Relaxed structures from a DFT study of interstitial Na at the C core of the Frank partial of vacancy type in SiC (P63mc)

They can include metastable forms and reference structures, such as a clean host or a free molecule. Learned potentials proposed many of the starting structures, and made any amorphous part.

The defect in the dipole's cell (C360NaSi360, charge +2, net moment 1 μB), relaxed in r2SCAN:
721
Lattice="15.9459 -19.0004 0.0069 16.0182 19.0004 0.1043 0 0 12.3107" pbc="T T T"
Si 17.694 -13.534 0.029
C 17.713 -11.62 0.036
Si 19.477 -8.42 0.045
C 3.55 2.274 0.025
Si 21.258 -10.855 0.057
C 21.256 -8.976 0.053
C 19.49 -6.536 0.054
Si 21.246 -5.857 0.061
C 16.051 -4.063 0.059
C 21.264 -3.994 0.074
Si 17.815 -3.437 0.075
C 17.894 -1.565 0.107
C 12.759 -1.532 0.082
Si 11.076 -0.878 0.07
Si 16.16 -0.939 0.098
Si 21.369 -0.913 0.124
C 11.167 0.915 0.097
C 16.136 0.926 0.123
Si 9.401 1.126 0.075
Si 14.404 1.546 0.108
C 8.991 2.906 0.083
Si 5.339 3.02 0.066
C 14.29 3.405 0.097
C 19.488 3.419 0.121
Si 10.749 3.769 0.088
Si 21.245 3.983 0.123
Si 16.032 4.054 0.103
C 5.346 4.948 0.055
C 10.689 5.614 0.08
Si 7.099 5.78 0.066
C 21.271 5.844 0.091
C 16.007 5.927 0.091
Si 12.461 6.381 0.083
Si 17.768 6.566 0.091
C 7.122 7.676 0.06
C 12.47 8.255 0.074
Si 10.661 8.687 0.068
Si 19.543 1.549 0.178
C 21.277 0.915 0.27
C 7.517 -0.195 0.91
C 25.259 0.46 1.345
Si 8.026 -5.353 1.419
C 8.024 -3.392 1.377
C 16.756 -16.741 1.533
C 13.226 -14.041 1.52
Si 15.021 -13.485 1.542
C 9.731 -11.115 1.512
Si 13.288 -10.833 1.537
C 13.276 -8.941 1.541
C 7.954 -8.416 1.487
Si 11.531 -8.174 1.518
C 11.544 -6.29 1.516
C 6.184 -5.704 1.486
Si 9.869 -3.049 1.514
C 2.641 -2.887 1.483
Si 4.463 -2.275 1.466
Si 24.235 -1.104 1.529
C 8.886 0.039 1.524
Si 0.743 0.336 1.503
Si 27.179 0.528 1.493
C 18.599 -14.172 1.572
Si 20.375 -13.455 1.595
C 15.041 -11.568 1.554
C 20.391 -11.545 1.595
Si 18.599 -10.972 1.579
C 18.6 -9.079 1.58
C 23.929 -8.737 1.598
Si 16.835 -8.451 1.568
Si 22.123 -8.291 1.595
C 16.856 -6.565 1.577
C 22.126 -6.427 1.599
Si 18.622 -5.931 1.593
Si 13.365 -5.849 1.551
Si 23.874 -5.704 1.593
C 18.661 -4.061 1.611
C 13.424 -3.999 1.574
C 23.853 -3.886 1.587
Si 15.211 -3.425 1.598
Si 20.411 -3.401 1.619
Si 25.505 -2.975 1.587
C 29.111 -2.935 1.576
C 15.309 -1.561 1.634
C 10.018 -1.185 1.589
Si 13.592 -0.925 1.629
C 4.423 -0.311 1.552
C 30.869 -0.304 1.582
C 6.261 2.475 1.62
C 27.357 2.516 1.577
Si 2.626 2.91 1.556
Si 29.175 3.025 1.604
C 11.675 3.318 1.638
Si 8.016 3.355 1.619
C 16.892 3.436 1.646
Si 23.872 3.79 1.569
Si 13.414 3.99 1.636
C 8.015 5.245 1.61
C 23.929 5.637 1.583
C 13.369 5.839 1.625
C 18.636 5.928 1.634
Si 25.75 5.987 1.603
Si 9.772 6.111 1.616
Si 15.125 6.535 1.627
Si 20.411 6.497 1.627
C 9.796 7.988 1.608
Si 7.981 8.391 1.6
C 15.124 8.422 1.616
C 20.415 8.381 1.61
Si 23.995 8.69 1.598
Si 13.33 8.943 1.611
Si 18.652 9.065 1.611
C 13.323 10.842 1.599
C 18.641 10.967 1.598
Si 11.514 11.301 1.594
Si 22.211 11.363 1.601
Si 16.857 11.631 1.599
C 11.502 13.214 1.585
C 16.846 13.559 1.589
Si 13.22 14.088 1.582
Si 18.633 14.181 1.582
Si 14.965 16.757 1.579
C 20.505 -1.542 1.656
Si 18.749 -0.937 1.652
C 13.592 0.917 1.659
C 18.701 0.926 1.705
Si 11.865 1.506 1.659
Si 16.967 1.56 1.669
C 22.087 3.356 1.668
Si 18.639 4.051 1.655
Si 22.168 1.511 1.85
Si 6.115 0.556 1.883
Si 24.475 1.27 2.828
Si 7.069 -3.39 2.938
C 14.026 -16.691 3.04
Si 8.871 -7.915 3.027
C 8.867 -6.022 3
Si 10.697 -5.616 3.049
Si 5.257 -5.107 3.037
C 5.312 -3.033 3.016
Na 8.007 -1.276 3.026
C 1.663 -0.315 3.046
Si 15.851 -16.089 3.069
C 15.902 -14.165 3.084
Si 17.696 -13.536 3.108
Si 12.377 -13.307 3.058
C 17.714 -11.621 3.115
C 12.385 -11.395 3.071
Si 15.94 -10.965 3.097
Si 21.259 -10.858 3.138
Si 10.643 -10.597 3.054
C 15.942 -9.072 3.101
C 21.257 -8.977 3.132
C 10.616 -8.708 3.054
Si 14.19 -8.376 3.085
Si 19.477 -8.421 3.123
Si 24.803 -8.033 3.136
C 14.214 -6.499 3.091
C 19.491 -6.537 3.131
C 24.807 -6.165 3.131
Si 16 -5.933 3.115
Si 21.246 -5.857 3.139
Si 26.527 -5.266 3.13
C 16.051 -4.064 3.135
C 10.741 -3.741 3.059
Si 12.587 -3.357 3.109
Si 23.001 -3.313 3.124
C 26.5 -3.339 3.125
Si 28.158 -2.334 3.109
C 23.164 -1.417 3.098
C 28.053 -0.273 3.059
Si 3.463 0.329 3.083
Si 29.941 0.356 3.113
C 3.548 2.273 3.101
C 24.691 3.088 3.09
Si 26.536 3.316 3.121
C 5.344 4.961 3.141
C 26.596 5.237 3.142
Si 23.07 6.311 3.131
C 7.123 7.675 3.141
C 23.075 8.186 3.137
Si 10.66 8.687 3.147
Si 21.318 8.927 3.148
C 10.667 10.565 3.135
C 21.302 10.825 3.141
C 15.978 10.981 3.142
Si 19.521 11.545 3.142
Si 14.176 11.552 3.136
C 14.152 13.493 3.124
C 19.492 13.476 3.133
Si 15.928 14.189 3.128
C 15.903 16.118 3.12
Si 17.716 16.759 3.131
C 21.264 -3.994 3.152
Si 17.815 -3.437 3.152
C 17.894 -1.565 3.185
C 12.718 -1.527 3.158
Si 11.02 -0.89 3.162
Si 16.16 -0.938 3.176
Si 21.369 -0.913 3.202
C 11.026 0.899 3.193
C 16.138 0.927 3.204
Si 9.219 1.064 3.182
Si 14.407 1.546 3.194
C 8.962 2.888 3.164
Si 5.333 3.053 3.152
C 14.291 3.405 3.178
C 19.488 3.419 3.199
Si 10.731 3.759 3.17
Si 21.244 3.982 3.201
Si 16.032 4.054 3.183
C 10.68 5.609 3.159
Si 7.103 5.779 3.151
C 21.271 5.844 3.169
C 16.006 5.927 3.169
Si 12.456 6.377 3.161
Si 17.768 6.566 3.17
C 12.468 8.253 3.152
C 17.768 8.46 3.156
Si 15.991 9.076 3.153
C 21.277 0.915 3.348
Si 19.543 1.549 3.257
Si 6.144 0.421 4.42
C 25.26 0.46 4.422
C 8.042 -3.514 4.482
C 16.76 -16.742 4.612
C 13.226 -14.042 4.597
Si 15.021 -13.485 4.62
C 15.041 -11.569 4.631
C 9.732 -11.117 4.591
Si 13.288 -10.834 4.615
C 13.277 -8.943 4.618
Si 16.835 -8.452 4.646
C 7.953 -8.424 4.57
Si 11.532 -8.178 4.597
C 11.546 -6.295 4.594
Si 13.366 -5.851 4.628
C 6.176 -5.73 4.574
Si 8.023 -5.395 4.57
C 13.426 -4.001 4.647
Si 9.873 -3.107 4.608
C 2.628 -2.897 4.562
Si 4.443 -2.288 4.586
Si 24.235 -1.104 4.607
C 4.397 -0.335 4.609
Si 0.754 0.335 4.59
Si 27.179 0.527 4.571
Si 2.63 2.905 4.638
Si 23.872 3.791 4.647
C 18.6 -14.176 4.652
Si 20.378 -13.461 4.685
C 20.391 -11.55 4.677
Si 18.599 -10.974 4.658
C 18.601 -9.081 4.658
C 23.929 -8.738 4.676
Si 22.124 -8.291 4.673
C 16.856 -6.565 4.654
C 22.127 -6.427 4.677
Si 18.622 -5.932 4.671
Si 23.874 -5.705 4.67
C 18.661 -4.061 4.688
C 23.853 -3.886 4.665
Si 15.21 -3.425 4.673
Si 20.41 -3.401 4.697
Si 25.506 -2.975 4.665
C 29.112 -2.934 4.654
C 15.302 -1.56 4.705
C 20.504 -1.542 4.734
C 9.996 -1.251 4.716
Si 13.582 -0.928 4.701
Si 18.748 -0.937 4.73
C 30.875 -0.304 4.663
C 13.566 0.916 4.721
Si 11.829 1.497 4.728
Si 16.967 1.56 4.747
C 6.282 2.396 4.678
C 27.357 2.516 4.655
Si 29.175 3.024 4.682
Si 8.009 3.326 4.705
C 11.666 3.31 4.71
C 16.893 3.436 4.724
C 22.087 3.356 4.746
Si 13.407 3.986 4.712
Si 18.639 4.051 4.733
C 8.016 5.227 4.693
C 23.928 5.637 4.661
C 13.365 5.836 4.702
C 18.636 5.927 4.713
Si 25.75 5.986 4.681
Si 9.769 6.104 4.697
Si 15.123 6.534 4.705
Si 20.411 6.496 4.707
C 9.796 7.984 4.687
Si 7.981 8.388 4.68
C 15.123 8.42 4.694
C 20.415 8.38 4.693
Si 23.995 8.687 4.68
Si 13.329 8.941 4.69
Si 18.652 9.064 4.696
C 13.323 10.84 4.678
C 18.641 10.967 4.689
Si 11.514 11.3 4.672
Si 22.204 11.355 4.687
Si 16.856 11.63 4.682
C 11.502 13.214 4.663
C 16.843 13.555 4.672
Si 13.22 14.088 4.661
Si 18.628 14.175 4.684
Si 14.966 16.757 4.659
C 18.702 0.927 4.783
C 8.783 -0.185 4.874
Si 22.169 1.511 4.927
C 7.417 -0.725 5.187
Si 7.208 -2.504 5.912
Si 24.476 1.27 5.905
C 14.026 -16.691 6.117
Si 15.851 -16.089 6.146
Si 12.377 -13.307 6.136
C 12.386 -11.396 6.15
Si 10.643 -10.597 6.133
C 10.618 -8.71 6.134
Si 8.87 -7.922 6.117
C 8.879 -6.043 6.098
Si 10.702 -5.629 6.136
Si 5.327 -4.95 6.112
C 10.753 -3.767 6.144
C 5.37 -2.983 6.083
C 1.695 -0.312 6.131
C 28.052 -0.273 6.136
C 15.901 -14.166 6.161
Si 17.695 -13.537 6.185
C 17.712 -11.622 6.192
Si 15.94 -10.965 6.175
Si 21.26 -10.859 6.215
C 15.942 -9.073 6.179
C 21.258 -8.978 6.21
Si 14.19 -8.376 6.163
Si 19.478 -8.421 6.201
Si 24.803 -8.033 6.214
C 14.214 -6.499 6.17
C 19.491 -6.538 6.209
C 24.808 -6.165 6.209
Si 15.999 -5.933 6.193
Si 21.246 -5.858 6.217
Si 26.527 -5.266 6.208
C 16.05 -4.063 6.212
C 21.264 -3.994 6.23
Si 12.592 -3.366 6.186
Si 17.813 -3.437 6.229
Si 23.001 -3.313 6.202
C 26.5 -3.339 6.202
Si 28.158 -2.334 6.187
C 12.738 -1.539 6.236
C 23.165 -1.417 6.175
Si 11.043 -0.909 6.24
Si 3.529 0.335 6.168
Si 29.94 0.356 6.19
C 3.559 2.264 6.179
Si 5.359 2.971 6.221
C 24.691 3.088 6.168
Si 26.536 3.316 6.199
Si 10.724 3.743 6.248
C 5.356 4.917 6.215
C 26.596 5.237 6.22
C 10.678 5.598 6.237
Si 7.103 5.766 6.228
C 21.271 5.844 6.248
C 16.005 5.926 6.247
Si 23.07 6.312 6.211
Si 12.454 6.373 6.239
Si 17.767 6.565 6.249
C 7.123 7.667 6.219
C 23.075 8.186 6.218
C 12.467 8.25 6.23
C 17.767 8.459 6.237
Si 10.66 8.685 6.225
Si 21.32 8.933 6.231
Si 15.99 9.075 6.232
C 10.667 10.564 6.212
C 21.305 10.827 6.226
C 15.977 10.981 6.222
Si 14.176 11.552 6.215
Si 19.542 11.58 6.222
C 14.152 13.494 6.203
C 19.543 13.511 6.21
Si 15.928 14.19 6.209
C 15.904 16.12 6.2
Si 17.719 16.762 6.213
C 17.89 -1.565 6.26
Si 16.155 -0.939 6.25
Si 21.37 -0.913 6.279
C 11.054 0.886 6.269
C 16.127 0.926 6.276
Si 9.251 1.008 6.335
Si 14.392 1.543 6.263
Si 19.546 1.549 6.333
C 8.961 2.846 6.25
C 14.287 3.402 6.252
C 19.489 3.419 6.276
Si 21.245 3.983 6.279
Si 16.03 4.053 6.259
C 21.279 0.915 6.425
C 8.065 -3.417 7.471
C 25.259 0.46 7.5
C 6.186 -5.688 7.64
Si 8.008 -5.29 7.592
C 2.639 -2.886 7.639
Si 4.467 -2.272 7.639
Si 27.179 0.528 7.648
C 16.761 -16.742 7.687
C 18.6 -14.177 7.727
C 13.226 -14.041 7.675
Si 15.021 -13.485 7.697
Si 20.38 -13.469 7.748
C 15.041 -11.569 7.709
C 20.392 -11.555 7.749
C 9.731 -11.115 7.669
Si 18.6 -10.975 7.734
Si 13.288 -10.833 7.693
C 18.602 -9.082 7.735
C 13.277 -8.943 7.697
Si 16.836 -8.452 7.723
C 7.949 -8.419 7.652
Si 22.124 -8.291 7.75
Si 11.532 -8.176 7.679
C 16.856 -6.565 7.732
C 11.549 -6.296 7.68
Si 13.366 -5.851 7.709
Si 18.622 -5.932 7.748
Si 23.874 -5.704 7.748
C 13.427 -4.002 7.729
C 23.853 -3.886 7.743
Si 9.874 -3.075 7.673
Si 25.505 -2.975 7.742
C 29.111 -2.934 7.732
Si 24.235 -1.104 7.684
C 4.436 -0.32 7.727
C 30.873 -0.304 7.737
Si 0.751 0.335 7.658
C 27.357 2.516 7.733
Si 2.632 2.904 7.711
Si 23.872 3.791 7.725
C 23.928 5.637 7.74
Si 11.514 11.3 7.75
C 11.502 13.214 7.741
C 16.852 13.56 7.747
Si 13.22 14.088 7.739
Si 14.965 16.758 7.735
C 23.93 -8.739 7.753
C 22.127 -6.427 7.754
C 18.66 -4.061 7.765
Si 15.211 -3.426 7.753
Si 20.41 -3.401 7.774
C 15.307 -1.561 7.785
C 20.504 -1.542 7.81
C 10.054 -1.24 7.79
Si 13.587 -0.93 7.781
Si 18.749 -0.937 7.805
C 8.85 -0.206 7.849
C 13.571 0.914 7.803
Si 11.831 1.491 7.809
Si 16.97 1.56 7.818
C 6.296 2.385 7.78
Si 29.175 3.025 7.759
Si 8.017 3.319 7.788
C 11.667 3.305 7.786
C 16.894 3.435 7.799
C 22.087 3.356 7.824
Si 13.406 3.984 7.788
Si 18.64 4.052 7.809
C 8.018 5.221 7.77
C 13.365 5.834 7.78
C 18.637 5.928 7.79
Si 25.75 5.988 7.76
Si 9.769 6.1 7.774
Si 15.122 6.533 7.783
Si 20.411 6.499 7.785
C 9.796 7.981 7.764
Si 7.982 8.387 7.755
C 15.122 8.42 7.772
C 20.415 8.383 7.772
Si 23.993 8.694 7.761
Si 13.329 8.94 7.767
Si 18.655 9.073 7.772
C 13.322 10.84 7.755
C 18.648 10.978 7.762
Si 22.21 11.394 7.759
Si 16.862 11.635 7.758
Si 18.647 14.184 7.75
C 18.703 0.926 7.856
C 7.513 -0.734 8.041
Si 22.168 1.511 8.006
Si 6.128 0.473 8.193
Si 7.246 -2.562 8.911
Si 24.475 1.27 8.983
C 5.389 -2.965 9.149
C 14.027 -16.691 9.194
Si 15.852 -16.088 9.223
C 15.902 -14.165 9.238
Si 12.376 -13.305 9.213
C 12.384 -11.393 9.227
Si 10.64 -10.59 9.21
C 10.611 -8.699 9.212
Si 14.19 -8.376 9.241
Si 8.863 -7.886 9.184
C 14.215 -6.499 9.249
C 8.861 -5.989 9.153
Si 10.692 -5.607 9.211
Si 5.335 -4.941 9.175
C 10.75 -3.744 9.226
C 1.664 -0.313 9.205
C 28.052 -0.273 9.214
Si 3.468 0.329 9.248
C 24.691 3.088 9.246
Si 17.695 -13.537 9.261
C 17.713 -11.622 9.268
Si 15.94 -10.965 9.252
Si 21.259 -10.858 9.289
C 15.943 -9.072 9.257
C 21.257 -8.978 9.286
Si 19.478 -8.421 9.278
Si 24.803 -8.033 9.291
C 19.49 -6.537 9.286
C 24.807 -6.165 9.286
Si 16 -5.933 9.271
Si 21.246 -5.857 9.294
Si 26.527 -5.266 9.285
C 16.051 -4.064 9.291
C 21.264 -3.994 9.307
Si 12.589 -3.359 9.267
Si 17.815 -3.437 9.307
Si 23.001 -3.312 9.279
C 26.499 -3.339 9.28
Si 28.158 -2.333 9.264
C 17.896 -1.566 9.337
C 12.745 -1.533 9.321
C 23.164 -1.417 9.253
Si 11.051 -0.899 9.324
Si 16.163 -0.939 9.327
Si 29.942 0.357 9.267
C 16.143 0.926 9.349
Si 14.415 1.545 9.331
C 3.552 2.27 9.26
C 8.959 2.833 9.328
Si 5.347 3.024 9.306
Si 26.536 3.317 9.277
C 14.294 3.404 9.326
Si 10.726 3.738 9.323
Si 16.034 4.055 9.334
C 5.35 4.942 9.29
C 26.596 5.238 9.298
C 10.678 5.596 9.314
Si 7.104 5.775 9.3
C 21.271 5.844 9.325
C 16.008 5.928 9.323
Si 23.07 6.314 9.289
Si 12.454 6.372 9.316
Si 17.768 6.568 9.325
C 7.123 7.672 9.293
C 12.467 8.25 9.307
C 23.073 8.188 9.296
C 17.768 8.463 9.312
Si 10.66 8.685 9.301
Si 21.322 8.944 9.306
Si 15.991 9.078 9.308
C 10.667 10.564 9.289
C 21.31 10.841 9.299
C 15.979 10.983 9.297
Si 14.177 11.553 9.291
Si 19.547 11.588 9.297
C 14.154 13.494 9.28
C 19.549 13.519 9.288
Si 15.932 14.19 9.283
C 15.903 16.119 9.276
Si 17.718 16.76 9.284
Si 21.368 -0.913 9.357
C 11.037 0.894 9.354
Si 9.212 0.971 9.42
Si 19.543 1.549 9.41
C 19.488 3.419 9.354
Si 21.245 3.983 9.357
C 21.277 0.915 9.503
C 8.042 -3.34 10.571
Si 6.135 0.459 10.647
C 25.259 0.46 10.577
C 9.73 -11.113 10.746
C 7.95 -8.409 10.722
C 6.186 -5.675 10.719
Si 7.998 -5.253 10.656
Si 9.868 -3.036 10.749
C 2.638 -2.889 10.713
Si 4.459 -2.272 10.707
Si 0.747 0.336 10.742
Si 27.179 0.528 10.726
C 16.757 -16.741 10.766
C 18.599 -14.173 10.805
C 13.226 -14.04 10.752
Si 15.021 -13.484 10.774
Si 20.376 -13.458 10.83
C 15.041 -11.568 10.786
C 20.391 -11.548 10.826
Si 18.599 -10.972 10.811
Si 13.287 -10.832 10.769
C 18.601 -9.08 10.813
C 13.276 -8.941 10.774
C 23.929 -8.737 10.83
Si 16.835 -8.451 10.801
Si 22.123 -8.291 10.827
Si 11.53 -8.171 10.752
C 16.856 -6.565 10.81
C 22.126 -6.427 10.832
C 11.545 -6.289 10.752
Si 18.622 -5.931 10.826
Si 13.365 -5.849 10.785
Si 23.874 -5.704 10.825
C 18.661 -4.061 10.843
C 13.426 -4 10.808
C 23.852 -3.886 10.82
Si 15.212 -3.426 10.831
Si 25.505 -2.975 10.82
C 29.112 -2.934 10.809
Si 24.235 -1.104 10.762
C 4.388 -0.326 10.795
C 30.871 -0.304 10.817
C 27.357 2.516 10.81
Si 2.627 2.909 10.792
Si 29.175 3.025 10.836
Si 23.872 3.791 10.803
C 8.015 5.236 10.842
C 23.929 5.637 10.817
Si 25.75 5.989 10.836
Si 9.771 6.106 10.848
C 9.796 7.985 10.841
Si 7.981 8.39 10.832
C 15.123 8.422 10.848
C 20.416 8.386 10.846
Si 23.994 8.699 10.833
Si 13.33 8.942 10.843
Si 18.655 9.074 10.847
C 13.323 10.841 10.831
C 18.648 10.979 10.837
Si 11.514 11.301 10.827
Si 22.213 11.402 10.832
Si 16.861 11.635 10.834
C 11.502 13.214 10.818
C 16.852 13.56 10.824
Si 13.22 14.089 10.815
Si 18.646 14.183 10.822
Si 14.966 16.758 10.812
Si 20.41 -3.401 10.852
C 15.318 -1.563 10.862
C 20.504 -1.542 10.889
C 10.041 -1.203 10.878
Si 13.603 -0.927 10.854
Si 18.749 -0.937 10.884
C 13.607 0.916 10.863
C 18.701 0.926 10.937
Si 11.884 1.507 10.858
Si 16.967 1.559 10.898
C 6.284 2.421 10.867
Si 8.016 3.34 10.855
C 11.681 3.317 10.858
C 16.892 3.436 10.878
C 22.087 3.356 10.901
Si 13.416 3.991 10.863
Si 18.639 4.052 10.887
C 13.37 5.839 10.857
C 18.637 5.928 10.867
Si 15.125 6.536 10.859
Si 20.411 6.5 10.861
C 8.856 -0.109 11.023
Si 22.168 1.511 11.083
C 7.483 -0.564 11.721
Si 7.202 -2.545 12.054
Si 24.475 1.27 12.061
C 8.867 -5.993 12.209
Si 5.323 -4.945 12.246
C 5.37 -2.977 12.235
C 14.025 -16.691 12.272
Si 15.85 -16.087 12.301
C 15.901 -14.164 12.316
Si 12.376 -13.306 12.29
C 12.384 -11.393 12.304
Si 15.94 -10.964 12.33
Si 10.641 -10.592 12.287
C 15.942 -9.071 12.334
C 10.612 -8.7 12.287
Si 14.189 -8.375 12.318
Si 8.866 -7.897 12.252
C 14.214 -6.498 12.326
Si 16 -5.932 12.348
Si 10.699 -5.604 12.281
C 10.736 -3.736 12.3
Si 12.589 -3.355 12.344
Si 28.158 -2.334 12.342
C 23.164 -1.417 12.331
C 1.678 -0.309 12.286
C 28.051 -0.273 12.291
Si 3.502 0.339 12.322
Si 29.938 0.356 12.345
C 24.691 3.088 12.323
Si 24.803 -8.033 12.369
C 24.807 -6.164 12.364
Si 26.527 -5.266 12.363
Si 23.001 -3.312 12.357
C 26.499 -3.339 12.358
Si 26.536 3.316 12.354
C 26.596 5.238 12.375
Si 23.07 6.314 12.364
C 23.074 8.189 12.37
C 17.767 8.46 12.386
Si 21.321 8.939 12.38
Si 15.991 9.077 12.385
C 10.667 10.566 12.367
C 21.309 10.839 12.372
C 15.978 10.982 12.373
Si 14.176 11.553 12.368
Si 19.542 11.582 12.373
C 14.153 13.495 12.356
C 19.544 13.514 12.367
Si 15.929 14.191 12.358
C 15.906 16.121 12.353
Si 17.721 16.766 12.361
